DFT results

Sn in Fm-3m by PET-OMat-S (machine-learned potential) => B$_0$ 47 GPa; vs expt.: Sn (β, I41/amd): bulk modulus = 58.2 GPa (293 K)
NiSiAs in F$\bar{4}$3m by MACE-MPA-0 (machine-learned potential) (remark: doubtful: the cell is unstable against strain in DFT) => B$_0$ 125 GPa
Rb$_2$LiBiCl$_6$ in P4/mmm by PET-OMat-S (machine-learned potential) => B$_0$ 17 GPa
indium(III) antimonide (InSb) by DFT (PBE) => B$_0$ 38 GPa; vs expt.: bulk modulus = 47.4 GPa (zincblende)